With r²SCAN, we obtain for ordered W<sub>0.5</sub>Mo<sub>0.5</sub>O<sub>3</sub> [R3m, no. 160] (ε<sub>biax</sub> = -0.5% in the (0001) plane) a calculated energy gap of 2.20 eV.